Calculated properties

Task: estimate the r2SCAN meta-GGA result for an O atom (bonded to 3 Zn; 2.91 Å from the defect) at interstitial H (charge -1; as H on metal; nearest metals Zn at 1.7 Å, Zn at 1.7 Å, Zn at 2.1 Å, Zn at 2.6 Å and In at 3.1 Å) in a-In-Zn-O (cation ratio In:Zn = 1:5) (remark: not checked against measurements; a learned potential made the glass; usually not the lowest form at this charge; without the cell's charged background, about 0.2 eV higher per unit of positive charge; with the core hole its sign may differ).
Answer: initial-state ΔBE(O 1s) vs. the O mean in the defect-free film -0.34 eV and initial-state O 1s core-level binding energy shift relative to the same atom in the defect-free structure 0.15 eV

Task: estimate the rev-vdW-DF2 result for the band of the umbrella of CH3 bonded to C (mixed with the antisymmetric deformation of CH3 bonded to C; the lower in wavenumber of 2 such; one mode per cell) at the reacting site before the step Et* + H* → C2H6 (earlier: C2H6 dissociates at a bond to H) on bare Mo(110) (1.1 nm² cell) (remark: such values missed their lab check in r2SCAN+rVV10).
Answer: harm. freq. 1380 cm⁻¹

Task: estimate the r²SCAN+rVV10 result for wurtzite AlN with Be on 4.17% of the cation sites and Zr on 4.17% of the cation sites (stress-free, one quasi-random Al44Be2Zr2N48 cell, lowest unconstrained path found for polarization reversal in 48 formula units).
Answer: volume per cation site (TS) 21.29 Å3, c/a at the transition state 1.604 and computed band gap E$_g$ (at the transition state) 3.72 eV

Q: What does r²SCAN-D4//ωB97X-D3(BJ) give for gaseous MnEt(CO)4 (name: tetracarbonyl(ethyl)manganese) (remark: not checked against measurements; the double hybrid and the other functionals disagree)?
A: The vertical ionisation energy (VIE) is 8.30 eV and the first adiabatic ionization energy is 8.08 eV.

Q: What does DFT (PBEsol) give for the band of the antisymmetric Si-Cl stretch of Cl bonded to Si (one mode per cell) at the reacting site after the step SiCl2(g) → SiCl2* (at neighbouring atoms of two dimers in one row (bare Ge and bare Ge)) on silicon (001) (clean, 2x1 reconstruction) (2.4 nm² cell) (remark: not checked against measurements; the product may have lower forms; rough, from few k-points)?
A: The IR intensity per cell summed over both in-plane directions is 51 km/mol.

Task: estimate the r²SCAN+rVV10//rev-vdW-DF2 result for *SiF$_2$CH$_3$ decomposition to *CH$_3$ + *SiF$_2$ over the Si-terminated (021) facet of ZrSi$_2$ (lattice constants c < a < b) (remark: not checked against measurements).
Answer: reaction energy with each species adsorbed separately -0.26 eV

Task: estimate the r2SCAN meta-GGA result for an In atom (bonded to 6 O; 3.12 Å from the defect) at interstitial H (charge +1; as a hydroxyl; nearest metals In at 2.5 Å, In at 2.5 Å, Ga at 2.5 Å, Ga at 2.5 Å and In at 2.9 Å) in amorphous In-Ga-Zn-O (In:Ga:Zn = 2:1:1) (remark: not checked against measurements; a learned potential made the glass; without the cell's charged background, about 0.2 eV higher per unit of positive charge; with the core hole its sign may differ).
Answer: initial-state ΔBE(In 1s) vs. the In mean in the defect-free film 0.29 eV and initial-state In 1s core-level binding energy shift relative to the same atom in the defect-free structure 0.07 eV

Q: What does r²SCAN on r²SCAN+rVV10 geometries give for an N atom (bonded to 2 C and Si, and to Pt of the surface) of intact adsorbed SiMe3(NMe2) on bare Pt(111) slab (coverage 0.94 per nm²)?
A: The N Bader charge (ground state) is -1.33 e, the net Bader charge of the core-ionized nitrogen atom, core-hole charge included is -1.26 e and the Bader electrons gained by the adsorbate upon core-hole creation (overestimates the charge transfer) is 0.49.

Task: estimate the harmonic transition-state theory on RPBE//rev-vdW-DF2 result for the TiSi$_2$(111) surface reaction SiHCl$_3$* → SiCl$_3$* + H* (C54 structure, Si-terminated slab, 13.2 at./nm² of preadsorbed F) (1.36 nm² cell) (remark: the surface itself rearranges; the layer rearranges into a lower form than its reference; the barrier may be too high, as the path starts above the reactants' lowest state; counts from the reactant's rearranged layer; the top may be too high, as its layer is in a higher form than the reactant's; the search may have missed a lower arrangement of the layer; may include a further rebuilding of the surface; the layer is metastable; may be too fast, as any rise to the separated fragments isn't counted; the reactant is unbound in this method, so this means little).
Answer: log10 k$_f$(200 °C) in s⁻¹ -16.3, log10 k$_f$(300 °C) in s⁻¹ -11.3 and log10 k$_f$(400 °C) in s⁻¹ -7.7

Task: estimate the r²SCAN+rVV10 on rev-vdW-DF2 geometries result for an ordered monolayer of the carboxylic acid C5H10O2 (R-COOH → RCOO* + H*, R = butyl, H* on a surface anion) on unpassivated (110) face of rutile-structured TiO$_2$ (5.23 molecules per nm², 2 per cell) (remark: this kind of calculation missed its lab check; sensitive to the slab's thickness; such changes were mostly too negative; not every molecule is bonded to the surface; protons moved, so the layer isn't quite the equation's product).
Answer: vacuum level shift ΔE$_{vac}$ on coating, excluding band bending -2.08 eV

Q: What does r²SCAN+rVV10 give for a T-phase (P42/nmc) ZrO$_2$ (110) film with 6 layers of metal ions and vacuum on both sides (indexed on a 3.6 × 3.6 × 5.2 Å cell, with 1 × (3 O replaced by 2 N) on each face per 26 Å² cell) (remark: not checked against measurements; it may have no barrier to the lower form; only metastable)?
A: The magnitude of the in-plane cation–anion polar displacement at the film center is 0.126 Å and the size of the out-of-plane polar shift between the cation and anion sublattices in the middle of the film is 0.000 Å.

Q: What does DFT (PBEsol) give for La-doped polar orthorhombic HfO$_2$ (Pca2₁) with La on 6.25% of cation sites and charge-compensating vacancies on 1.56% of O sites (clamped to the polar phase's (111) plane at 0% biaxial strain, in its own lowest orientation, one quasi-random Hf30La2O63 cell) (remark: not checked against measurements)?
A: The shortest edge length of the pseudo-cubic unit cell is 5.045 Å, the middle pseudocubic lattice parameter is 5.093 Å and the largest pseudocubic lattice parameter is 5.255 Å.

Task: estimate the DD-r²SCAN result for the (F$_\text{O}$ + Hf$_\text{Si}$) complex in alpha-quartz SiO$_2$ in #154 (net spin 1 μB at charge 0 and 0 μB at charge -1, in a metastable form at charge -1) (remark: it has rearranged away from the named sites; one charge is never the lowest (negative U); one vibration describes it poorly; such values missed their lab check).
Answer: Huang–Rhys S of the final charge state 0 after a vertical transition at the geometry of charge state -1 68, accepting-mode phonon energy ħΩ for charge state 0, along the 0/-1 configuration coordinate 25 meV, Huang–Rhys S of the final charge state -1 after a vertical transition at the geometry of charge state 0 73, accepting-mode phonon energy ħΩ for charge state -1, along the 0/-1 configuration coordinate 26 meV, luminescence band width at 0 K for capture of an electron by the defect with charge 0 0.67 eV and spectral width of the emission at T = 0 K (h⁺ capture, initial q = -1) 0.63 eV

Task: estimate the transition-state theory on HSE06-D3(BJ)//r²SCAN+rVV10 with a ωB97M-V cluster correction result for the etch step (*N)3Si(NH2) + HCl(g) → (*N)2SiCl(NH2) + *NH (HCl breaking the Si-N back bond) on β-Si$_3$N$_4$(10-10) surface with 4.5 NH$_2$ groups and 4.5 NH groups per nm² (1.32 nm² cell) (remark: r2SCAN+rVV10 missed its lab check on barriers; a higher saddle may lie on the way; the saddle covers only a later part of the step).
Answer: common logarithm of the rate in s⁻¹ per empty site for crossing the barrier from the gas at 1 Torr and 600 °C -3.4

Q: What does ωB97X-D3(BJ) give for the product complex of the gas-phase protolysis Mo((CH3)3CN)2(N(CH3)2)2 + H2O2 → Mo((CH3)3CN)2(N(CH3)2)(OOH) + HN(CH3)2 (singlet)?
A: The entropy relative to the separated reactants at 298 K and 1 bar is -183.1 J/(mol K), the r_N–H (extra reactant–reactant bond) is 1.63 Å, the N-H MBO (additional reactant–reactant bond) is 0.16 and the overall charge on the first reactant's atoms by Hirshfeld (stockholder) partitioning is 0.19 e.

Q: What does r²SCAN on HSE06 geometries give for the (Hf$_\text{La}$ + Sr$_\text{La}$) complex in hexagonal La$_2$O$_3$ in #164 (charge +1, spin 1/2, about C1 symmetry, nucleus: O with 1 Hf at 2.01 Å and 3 La at 2.52 to 2.81 Å, part of the defect, 2.42 Å from the atom with the most spin) (remark: a lower, rearranged state exists)?
A: The electric quadrupole interaction constant eQV_zz/h of O-17 is -3.90 MHz and the ∫(ρ↑ − ρ↓) dV over the atom's Voronoi cell is 0.245 electrons.